DFT results

formula & symmetry & system & theory & remark & result \\
\hline
MgLaAu4Zn2 & R-3m & - & r2SCAN+SOC & - & near-Fermi-level density of states (DOS, window half-width ≈ 0.4 eV) 0.401 states/eV per atom \\
Ru-Rh compound RuRh & P-3m1 & (0001) surface, slab thickness = 17.1 Å & r²SCAN & - & average nearest-neighbour interatomic distance 2.616 Å; film thickness t from the outermost nuclear positions 14.90 Å; minimum distance between any two atoms 2.590 Å \\
V-Cr-Fe compound VCrFe2 & F-43m & - & r²SCAN & doubtful & near-Fermi-level density of states (DOS, window half-width ≈ 0.4 eV) 0.833 states/eV per atom; spin polarization near E_F 49.62 %; maximum local spin moment 2.522 Bohr magnetons \\
Ti-V compound TiV2 & P63/mmc & (10-10) surface, slab thickness = 4.3 Å & SOGGA & - & E_vac − E_F 3.96 eV \\
AlGa3N3P & Pm & - & SevenNet-l3i5 (machine-learned potential) & - & polycrystalline shear modulus in the Voigt-Reuss-Hill approximation 56.56 GPa; Young's modulus E in the Hill approximation 146.5 GPa; highest phonon frequency at q = 0 for the cell used in the calculation 648.3 cm^-1; Al4N3P–Ga4N3P mixing energy (Pm endmembers as reference) 17.26 meV/atom; Poisson's ratio (Hill) 0.295; empirically estimated Vickers hardness 8.540 GPa \\
Rh-Zn compound Rh3Zn & I4/mmm & neutral O at an interstitial site, 32-atom simulation cell & r2SCAN+D3(BJ)-ATM & - & near-Fermi-level density of states (DOS, window half-width ≈ 0.4 eV) 0.825 states/eV per atom \\
In2PSb & I-42d & - & r²SCAN & - & V/N 30.1 Å^3/atom \\
Pd12Ag3Ge (palladium silver germanide) & P4/mmm & neutral antisite Ge on the Pd sublattice (site 2 of 5), 32-atom simulation cell & r²SCAN & - & near-Fermi-level density of states (DOS, window half-width ≈ 0.4 eV) 0.725 states/eV per atom \\
Ti6WAl5 & Cmmm & (010) surface, 12.3 Å film & vdW-DF2 & doubtful: it includes the strain energy of another functional's geometry & surface energy 1.48 J/m² \\
Ti-Co-Pt-Al compound TiCoPtAl & R3m & - & r²SCAN & - & lattice parameter along the a axis 4.290 Å; lattice parameter c 10.50 Å \\
Ta-W-Mo compound Ta3W4Mo & P4/mmm & (110) surface, slab thickness = 9.0 Å & HSE & - & calculated VBM–CBM gap 0.00 eV \\
ordered Cd0.2Hg0.8Se0.4Te0.6 & I-4m2 & (100) surface, slab thickness = 4.5 Å & HSE & - & calculated VBM–CBM gap 1.81 eV \\
Sr4PbS5 (strontium lead sulfide) & I4/mmm & (100) surface, slab thickness = 6.3 Å & HSE & - & EA 3.40 eV \\
La2Pd4Ge3As & P4mm & neutral Pd vacancy (next to 2 As and 2 Ge), 30-atom cell & BEEF-vdW & - & near-Fermi-level density of states (DOS, window half-width ≈ 0.4 eV) 0.538 states/eV per atom \\
AsC2SbTa4 & P-6m2 & - & SevenNet-0 (machine-learned potential) & - & C44 44.25 GPa; Poisson's ratio (Hill) 0.377; longitudinal wave velocity of the polycrystalline aggregate 4.371 km s⁻¹; polycrystalline transverse sound velocity 1.942 km s⁻¹; θ_D from elastic constants 263.4 K \\
ordered KHf0.5Zr0.5O3 & Cm & - & r²SCAN & doubtful: two programs disagree under PBEsol & hole effective mass (harmonic mean over directions) 3.303 m_0 \\